Computed values

Task: estimate the HSE06 result for Re substituting for Mo in Mo2Ga2C [P63/mmc] (1 in 16).
Answer: density of states within about 0.4 eV of the Fermi level 0.285 states/eV per atom

Q: What does PBEsol give for Mo13Nb3 [Amm2]?
A: The density of states within about 0.4 eV of the Fermi level is 0.559 states/eV per atom.

Q: What does vdW-DF2 give for In_Sn in Sn2Pd4CaSr [P-6m2] (1 out of 8)?
A: The density of states within about 0.4 eV of the Fermi level is 0.499 states/eV per atom.

Task: estimate the HSE06 result for PtTa [Pmma].
Answer: density of states within about 0.4 eV of the Fermi level 0.611 states/eV per atom

Task: estimate the HSE03 result for ZnZr5 [P4/mmm].
Answer: density of states within about 0.4 eV of the Fermi level 1.031 states/eV per atom, shear modulus (Hill average) 41.47 GPa, Young's modulus (Hill average) 108.4 GPa, elastic constant C11 149.4 GPa, elastic constant C12 50.90 GPa and elastic constant C13 82.04 GPa

Task: estimate the TASK result for Ta_V (site 2 of 4) in V8Nb3Zr [P3m1] (1 out of 24).
Answer: density of states within about 0.4 eV of the Fermi level 1.077 states/eV per atom

Task: estimate the r²SCAN+SOC result for MgSc2Au4In [R-3m].
Answer: density of states within about 0.4 eV of the Fermi level 0.438 states/eV per atom

Q: What does HSE06 give for Ga3Sr4Ge [Pmm2]?
A: The density of states within about 0.4 eV of the Fermi level is 0.501 states/eV per atom.

Task: estimate the PBEsol result for Al3CuY3Ge2 [P31m].
Answer: density of states within about 0.4 eV of the Fermi level 0.419 states/eV per atom

Task: estimate the HSE06 result for Ti substituting for Sc in ScPt2Si2 [P4/nmm] (1 in 8).
Answer: density of states within about 0.4 eV of the Fermi level 0.336 states/eV per atom

Q: What does MS-B86bl give for La substituting for Y in Ba2YPdO6 [Fm-3m] (1 in 4)?
A: The density of states within about 0.4 eV of the Fermi level is 0.838 states/eV per atom.

Q: What does PBEsol give for neutral V_Si (site 2 of 3) in Co7PtSi3Ge [Pm] (24-site supercell)?
A: The density of states within about 0.4 eV of the Fermi level is 1.085 states/eV per atom, the spin polarisation near the Fermi level is -25.13 %, the net spin moment of the cell is 7.878 μB and the largest spin moment on one atom is 0.835 μB.